Within r2SCAN meta-GGA, wurtzite Al0.75Sc0.25N co-doped with Mg (8.33% of cation sites) and Zr (8.33% of cation sites) (σ = 0, single SQS configuration, Al28Sc12Zr4Mg4N48) (remark: the same calculation in r2SCAN+rVV10 missed its lab check) is found to have an electromechanical coupling coefficient k_t² of 22.4 %.
Within r2SCAN+rVV10, wurtzite AlN with In on 33.3% of the cation sites (stress-free, one quasi-random Al32In16N48 cell) (remark: this method missed its lab check) is found to have an electromechanical coupling coefficient k_t² of 5.3 %.
wurtzite AlN co-doped with Zn (25% of cation sites) and Ta (12.5% of cation sites) (σ = 0, single SQS configuration, Al30Zn12Ta6N48) was studied in r2SCAN meta-GGA (remark: the same calculation in r2SCAN+rVV10 missed its lab check), where its electromechanical coupling coefficient k_t² equals 7.9 %.
wurtzite GaN co-doped with Li (2.08% of cation sites) and Hf (4.17% of cation sites) (σ = 0, single SQS configuration, Ga45Hf2LiN48) was studied in r2SCAN+rVV10 (remark: not checked against measurements), where its electromechanical coupling coefficient k_t² equals 2.4 %.
wurtzite AlN with Dy on 25% of the cation sites (stress-free, one quasi-random Al36Dy12N48 cell) was studied in DFT (PBEsol) (remark: the same calculation in r2SCAN+rVV10 missed its lab check), where its electromechanical coupling coefficient k_t² equals 11.8 %.
wurtzite AlN with 4.17% of the anions replaced by P (Al48P2N46 cell at its equilibrium lattice parameters) was studied in r2SCAN meta-GGA (remark: the same calculation in r2SCAN+rVV10 missed its lab check), where its electromechanical coupling coefficient k_t² equals 6.3 %.
Within DFT (PBEsol), wurtzite GaN:O with 12.5% anion-site substitution and 4.17% of cation sites vacant for charge compensation (Ga46N42O6 cell at its equilibrium lattice parameters) (remark: not checked against measurements) is found to have an electromechanical coupling coefficient k_t² of 1.7 %.
wurtzite AlN with Mg on 16.7% of the cation sites and Hf on 16.7% of the cation sites ((0001) film at +2% biaxial strain, one quasi-random Al32Mg8Hf8N48 cell) was studied in r2SCAN meta-GGA (remark: the same calculation in r2SCAN+rVV10 missed its lab check), where its electromechanical coupling coefficient k_t² equals 29.5 %.
wurtzite-type GaN with boron substituted on 4.17% of the cation sites ((0001) film, εxx = εyy = -2%, single SQS cell (Ga46B2N48)) was studied in r2SCAN meta-GGA (remark: not checked against measurements), where its electromechanical coupling coefficient k_t² equals 0.4 %.
wurtzite AlN with compensating vacancies on 4.17% of the cation sites and compensating vacancies on 4.17% of the N sites (stress-free, Al46N46 cell) was studied in DFT-LDA (remark: the same calculation in r2SCAN+rVV10 missed its lab check), where its electromechanical coupling coefficient k_t² equals 9.0 %.
Within HSE06 hybrid DFT, wurtzite GaN co-doped with Ca (4.17% of cation sites) and Nb (2.08% of cation sites) (σ = 0, single SQS configuration, Ga45Ca2NbN48) (remark: not checked against measurements) is found to have an electromechanical coupling coefficient k_t² of 2.0 %.
wurtzite-type AlN with dysprosium substituted on 4.17% of the cation sites (σ = 0, single SQS configuration, Al46Dy2N48) was studied in DFT-LDA (remark: the same calculation in r2SCAN+rVV10 missed its lab check), where its electromechanical coupling coefficient k_t² equals 8.7 %.
Within r2SCAN meta-GGA, wurtzite ZnO co-doped with Li (8.33% of cation sites) and Ga (8.33% of cation sites) (σ = 0, single SQS configuration, Zn40Li4Ga4O48) (remark: not checked against measurements) is found to have an electromechanical coupling coefficient k_t² of 8.3 %.
wurtzite AlN co-doped with In (12.5% of cation sites) and Gd (12.5% of cation sites) (σ = 0, single SQS configuration, Al36In6Gd6N48) was studied in r2SCAN meta-GGA (remark: the same calculation in r2SCAN+rVV10 missed its lab check), where its electromechanical coupling coefficient k_t² equals 7.2 %.
wurtzite AlN with 8.33% In on the cation sublattice, the In atoms occupying only every other basal plane (Al44In4N48 cell at its equilibrium lattice parameters) was studied in r2SCAN+rVV10 (remark: this method missed its lab check), where its electromechanical coupling coefficient k_t² equals 6.1 %.
Within DFT-LDA, w-AlN with 6.25% Hf and 2.08% compensating vacancies on the cation sublattice ((0001) film, εxx = εyy = -1%, single SQS cell (Al44Hf3N48)) (remark: the same calculation in r2SCAN+rVV10 missed its lab check) is found to have an electromechanical coupling coefficient k_t² of 7.9 %.